Compound	Symmetry	System	Method	Electron affinity χ [eV]
MgZn2S3(11-20) surface	P3m1	3.9 Å film	DFT (LDA)	2.99